Calculated properties

| Crystal | Case | Theory | Remark | Result |
|---|---|---|---|---|
| SiH2 adsorbed on bare monoclinic HfO2(-111) | coverage 0.76 per nm², intact | ωB97M-V//r2SCAN+rVV10 | not checked against measurements; a bond of the surface opens | ΔE_ads (negative means binding) -1.64 eV |
| solid W(C5Me5)(C4H6)(NO) (C4H6 has SMILES C=CC=C) | molecular crystal, space group P21/c, 4 formula units per primitive cell, hypothetical packing copied from the Mo analogue | r2SCAN-D4//rev-vdW-DF2 | the same calculation in rev-vdW-DF2 missed its lab check on differences between like compounds | vibrationless sublimation energy Δ_subE at 0 K 109.7 kJ/mol; Δ_subH at 298 K (approximated by static Δ_subE − 2RT) 104.8 kJ/mol; D4 dispersion contribution to the static sublimation energy 62.7 kJ/mol |
| β-PbF2(111) | reaction Pb* + F* + Al(CH3)3(g) → Pb(CH3)* + AlF(CH3)2(g) at a top Pb atom (originally bonded to 7 F), 1.35 nm² cell | ωB97M-V//r2SCAN+rVV10 | not checked against measurements | ΔE_rxn for the ligand-uptake step 0.17 eV |
| conversion of adsorbed HCOOH and adsorbed chlorine into adsorbed HCOO and adsorbed HCl on Ru(0001) | - | RPBE//rev-vdW-DF2 | not checked against measurements | surface reaction energy ΔE, each adsorbate in its own cell 0.93 eV |
| oxygen vacancy (V_O) in amorphous indium gallium zinc oxide with In:Ga:Zn = 2:3:1 | 174-atom sample no. 1 | DD-PBE0 + transition-state theory with r2SCAN prefactors | a learned potential made the glass; not checked against measurements | defect diffusivity at 100 °C in charge state +2, as log10(D in cm²/s) -23.4; defect diffusivity at 200 °C in charge state +2, as log10(D in cm²/s) -18.6; defect diffusivity at 300 °C in charge state +2, as log10(D in cm²/s) -15.6; defect diffusivity at 400 °C in charge state +2, as log10(D in cm²/s) -13.5 |
| Bi solute at a Σ17 [001](410) symmetric tilt GB in fcc Cu | one solute atom per 0.79 nm² | r2SCAN | only its sign was checked against measurements | Rice-Wang ΔW_sep per solute, most favorable free-surface site on either side of the fracture (< 0 embrittling) -1.56 eV; ΔW_sep per unit area with the solute on its preferred fracture surface, at the most stable site -0.32 J/m² |
| the gas-phase reaction TeH(SiH3) → Te + SiH4 | - | ωB97M(2)//PBE0-D3(BJ) | not checked against measurements; spin-orbit coupling is treated only roughly | reaction enthalpy change, ΔH_rxn (298 K) 155.6 kJ/mol |
| N(CH3)2 adsorbed on the N/Ti-terminated TiN(100) surface | - | rev-vdW-DF2 | this method missed its lab check | energy of formation from CH4(g), NH3(g) and H2(g) 1.26 eV |
| Sc dopant on the Ga sublattice at the (10-10)-plane 180° domain wall in wurtzite GaN | the zigzag inversion boundary IDB*, charge 0, one defect per 99 Å² of wall, wall moving held flat | r2SCAN+rVV10 | not checked against measurements | activation energy of the single wall step that crosses the defect, taken in the easier direction 3.257 eV; Eb (wall step through the defect, harder direction) 3.390 eV; overall migration barrier of the domain wall past the defect in the easier direction 3.562 eV; largest overall uphill energy for the domain wall to get past the defect, harder of the two directions 3.575 eV; domain-wall propagation barrier in the absence of the defect, at equal wall area 3.439 eV |
| elementary step Ta(CO)* → Ta* + CO* on the Si-terminated TaSi2(10-12) slab | - | rev-vdW-DF2 | - | Ta–C distance in the transition state, breaking bond 2.84 Å; TS imaginary mode frequency with a frozen slab (absolute value) 78 cm⁻¹; Q_ads^TS (Bader, net) 0.15 e; ΔE_ZPE‡ for the forward reaction 0.00 eV |
| amorphous In-Ga-Zn oxide (In:Ga:Zn = 2:2:1) | O atom (bonded to 3 In and 1 Zn; 3.62 Å from the defect) at interstitial H (charge +1; as a hydroxyl; nearest metals Ga at 2.5 Å, In at 2.7 Å, Ga at 2.8 Å, Zn at 2.8 Å and In at 2.9 Å) | r2SCAN | such values missed their lab check; a learned potential made the glass | oxygen-17 quadrupolar coupling C_Q -2.57 MHz; asymmetry parameter of the nuclear quadrupole interaction 0.55 |
| bond scission of adsorbed IrH(PF3) that gives Ir(PF3)* and H* on iridium (111) | - | harmonic transition-state theory on rev-vdW-DF2 | this method missed its lab check on barriers | log10 k_fwd (s⁻¹) at 200 °C 10.3; log10 k_fwd (s⁻¹) at 300 °C 10.8; log10 k_fwd (s⁻¹) at 400 °C 11.2; log10 of the reverse rate coefficient in s⁻¹ per surface site at 300 °C, for unit coverages of the reacting species 11.8 |